compound  space group  theory  remark  result
CuAuV2O6  R3, #146  MACE-MPA-0 (machine-learned potential)  -  volume per atom 12.3 Å3/atom
Cs4Sn4Br5Cl7  Pm  r2SCAN  doubtful  hole eff. mass (directional harmonic avg.) 2.479 mₑ